Calculations on Mn substituting for V in V [Im-3m] (1 in 32) with DFT (PBE) yield a unit-cell edge length a of 2.988 Å, a mean dopant–neighbour distance over the 8 closest atoms of 2.534 Å and a per-atom volume change ΔV/V0 of -0.814 %. When unstrained InN (P63mc) is measured, a = 3.533, c = 5.693 Å (300 K). With DFT (PBEsol), we obtain for indium nitride (-1.5% biaxial strain in the (0001) plane) a unit-cell edge length a of 3.478 Å and a c-axis lattice parameter of 5.771 Å. Calculations on Ge1 Pb1 [P3m1] with DFT (PBEsol) yield a unit-cell edge length a of 3.894 Å and a c-axis lattice parameter of 11.99 Å. Calculations on Ba substituting for Th in Ru2 Th1 [I4_1/amd] (biaxial ε∥ = +1% on (001), 12.5% Ba) with DFT (PBEsol) yield a unit-cell edge length a of 5.406 Å, a c-axis lattice parameter of 7.494 Å, a mean dopant–neighbour distance over the 16 closest atoms of 3.229 Å and a per-atom volume change ΔV/V0 of 0.833 %. With DFT (PBE), we obtain for a (11-20)-oriented film of Cd1 Hg1 S2 (~8 Å thick ({110} of the parent cubic lattice)) a unit-cell edge length a of 7.292 Å, a b of 7.305 Å, a nearest-neighbor distance averaged over all atoms of 2.508 Å and a thickness d from the bottommost to the topmost atom of 6.796 Å. In experiments on InSb (F-43m), the density is 5.78 g/cm³ (300 K). Calculations on beta-tin-type InSb [I-4m2] with DFT (PBE) yield a unit-cell edge length a of 5.916 Å, a c-axis lattice parameter of 3.234 Å, a ρ_calc of 6.941 g cm⁻³, a nearest-neighbor distance averaged over all atoms of 3.067 Å and a Sb–neighbour distance averaged over the 6 closest atoms of 3.123 Å. With DFT (PBE), we obtain for Cd1 H6 Si1 [R-3] a unit-cell edge length a of 5.076 Å and a c-axis lattice parameter of 12.45 Å. Calculations on Cu substituting for Ni in MnFeNi2 [P4/mmm] (12.5% Cu) with DFT (PBE) yield a unit-cell edge length a of 2.621 Å, a c-axis lattice parameter of 6.946 Å, a mean dopant–neighbour distance over the 12 closest atoms of 2.582 Å and a per-atom volume change ΔV/V0 of 0.661 %. With DFT (r2SCAN), we obtain for Ag substituting for Bi in LiBi [P4/mmm] (1 in 16) (remark: doubtful: the k-mesh, or the interpolation on it, may be too coarse) a unit-cell edge length a of 3.295 Å and a c-axis lattice parameter of 4.288 Å. Calculations on Al substituting for Ga in gallium arsenide (on 1 of 16 sublattice sites) with DFT (PBE) yield a unit-cell edge length a of 5.766 Å, a mean dopant–neighbour distance over the 4 closest atoms of 2.484 Å and a per-atom volume change ΔV/V0 of -0.103 %. With PBE+D3(BJ), we obtain for Bi1 Sb1 Se2 Te1 [P2/m] a unit-cell edge length a of 7.235 Å, a b of 4.165 Å, a c-axis lattice parameter of 9.915 Å and a β (conventional cell) of 104.1 deg. Calculations on N substituting for O in Ba2ZrTiO6 [Fm-3m] (8.33% N) with DFT (PBE) yield a unit-cell edge length a of 8.284 Å, a mean dopant–neighbour distance over the 2 closest atoms of 2.108 Å and a per-atom volume change ΔV/V0 of 1.228 %.